DFT results

compound; space group; case; theory; result
lanarkite-type Pb₂O(SeO₄); -; point defect Hᵢ; the study of a defect (r2SCAN, against HSE06's band edges, with one trapped carrier's self-interaction removed); E_f(defect) at EF = (EV + EC)/2 for the most favorable chemical potentials 0.88 eV
Ti2InB2; P-6m2; -; GGA-PBE; net magnetization 0.00 μ_B/atom